DFT results

Crystal & Case & Theory & Remark & Ga 2p core-level binding energy shift relative to the Ga average in the defect-free film [eV] \\
\hline
a-InGaZnO$_{4}$ (cooling rate 3 K/ps) & Ga atom (neighbours O at 1.81, 1.85, 1.87 and 1.87 Å; nearest metal Zn at 2.80 Å; 2.29 Å from the defect) at an O vacancy (charge +2; the missing O was bonded to 2 In, 1 Ga and 1 Zn; nearest metals In at 2.0 Å, Zn at 2.1 Å, Ga at 2.3 Å, In at 2.8 Å and In at 2.8 Å) & LAK ΔSCF on r2SCAN geometries & not checked against measurements; a learned potential made the glass; includes a lasting rearrangement of the glass; without the cell's charged background, about 0.2 eV higher per unit of positive charge & 0.04 \\